DFT (r2SCAN) predicts that MnRhCoSi (F-43m) has a density of states within about 0.4 eV of the Fermi level of 0.263 states/eV per atom, a spin polarisation near the Fermi level of 87.41 % and a largest spin moment on one atom of 3.537 μB.
r²SCAN+SOC gives a neutral Ba vacancy (9-fold site) in Ba8Bi5Se (I-4) (28-atom cell) a density of states within about 0.4 eV of the Fermi level of 0.587 states/eV per atom.